Simulation summary

We ran DFT (r2SCAN) on low-temperature phase manganese bismuth and found that its bulk modulus K is 49 GPa.

When Ag2W5S12 (space group P2, No. 3) is calculated with r2SCAN+rVV10, the bulk modulus K is 40 GPa.

We ran DFT (r2SCAN) on NiRu3Os6Cu6Zn2H2 (space group P3m1) and found that its ρ is 13.87 g/cc, its energy relative to the most stable decomposition products is 69 meV atom⁻¹, its cohesive energy is 5.14 eV per atom and its DOS(EF) is 0.45 per eV per atom.

When strontium chlorapatite (Sr5(PO4)3Cl) is calculated with an estimate of Eu²⁺'s light (r2SCAN+U ΔSCF and a learned potential's force constants), the estimated Stokes shift of divalent europium luminescence is 0.35 eV and the estimated FWHM of the Eu²⁺ emission band at 300 K is 238 meV.